Computed values

According to GGA-PBE, the (001) surface of Ta2TiC3 [Immm] (4.7 Å film) has an average nearest-neighbour interatomic distance of 2.171 Å, a slab thickness between the outermost nuclei of 3.171 Å and a min. internuclear distance of 2.122 Å.
At the LDA level, the (001) surface of rock-salt CsBr [Fm-3m] (3.6 Å film) shows an ionization energy of 5.51 eV. In experiments on CsBr (Pm-3m), the ionisation energy is 7.29 eV (photoelectric threshold).